Computed values

The (0001) surface of Zr2Zn3Al (R-3m) was studied in PET-MAD, on structures that it relaxed and DFT didn't (remark: on the Zr side of (0001), next to Zr), where its dissociative adsorption barrier of gas-phase CH4 (MLIP, on MLIP-relaxed structures) equals 0.26 eV, its dissociation barrier of adsorbed CH4 (MLIP, on MLIP-relaxed structures) equals 0.80 eV and its CH4 dissociation TS energy from a machine-learning potential on structures it optimized equals 0.26 eV.

a (010)-oriented monoclinic CaLaCrTiO6 surface (Pc, monoclinic) was studied in PET-MAD, on structures that it relaxed and DFT didn't (remark: on (010), C next to Cr, H to Cr and O), where its dissociative adsorption barrier of gas-phase CH4 (MLIP, on MLIP-relaxed structures) equals 0.83 eV, its dissociation barrier of adsorbed CH4 (MLIP, on MLIP-relaxed structures) equals 1.20 eV and its CH4 dissociation TS energy from a machine-learning potential on structures it optimized equals 0.83 eV.